crystal & space group & case & theory & remark & result \\
\hline
Ni$_2$InSn$_2$ intermetallic & - & slab model of the (100) surface, ~9 Å slab cut parallel to {100} of the tetragonal parent structure, with Bi occupying the outermost Sn sites & HSE & doubtful & average DOS within approximately ±0.2 eV of the Fermi level 0.382 states/eV per atom \\
As$_2$Cs$_2$In$_2$O & #12 & (110) surface, thickness t = 12.1 Å & DFT-LDA & - & E$_{vac}$ − E$_{CBM}$ 2.73 eV \\
ScRu$_3$Sn$_2$ intermetallic & #164 & neutral scandium-on-tin antisite defect (Sc$_{Sn}$) (site 1 of 3), 36 atoms per supercell, pure elements as reference & HSE & doubtful: it includes the strain energy of another functional's geometry & defect formation energy 0.21 eV \\
FrAsSe3 & P21 & (100) surface, 14.8 Å film & r²SCAN & - & nearest-neighbor distance averaged over all atoms 2.591 Å; height difference between the highest and lowest nuclei in the film 14.09 Å; minimum interatomic distance 2.241 Å \\
Cu$_8$Se (copper selenide) & #139 & (100) surface, thickness t = 15.6 Å & GGA-PBEsol & doubtful: the cells may differ in a second way, such as a distortion that only some of them made, so their differences needn't come from the stated change & work function 4.98 eV \\
MoPd7 & I4/mmm & (100) surface, 7.8 Å film & r2SCAN+SOC & - & average DOS within approximately ±0.2 eV of the Fermi level 0.863 states/eV per atom \\
stannite-type Cu$_2$GeHgS$_4$ & - & niobium dopant on a mercury site (Nb$_{Hg}$), 1-in-5 replacement & r²SCAN & - & total spin moment m$_s$ of the cell 1 μB; max. atomic spin moment m$_s$ 0.714 μB \\
europium oxybromide & #129 & - & PBEsol+SOC & - & net spin moment 1.99 μ_B/atom \\
Hg$_2$STe$_2$Zn & #156 & (11-20) surface, thickness t = 8.7 Å & HSE & - & calculated direct gap E$_g$,dir 1.702 eV \\
IrRhCo$_2$ intermetallic & #119 & (100) surface, thickness t = 7.2 Å & HSEsol & - & net spin moment 1.56 μ_B/atom \\
Ga$_{16}$TaTe$_{15}$ (gallium tantalum telluride) & #156 & - & SCAN & - & average DOS within approximately ±0.4 eV of the Fermi level 0.160 states/eV per atom \\
Pd$_3$Ag$_8$ intermetallic & #12 & (100) surface, thickness t = 8.6 Å & GGA-PBEsol & - & average DOS within approximately ±0.2 eV of the Fermi level 0.262 states/eV per atom \\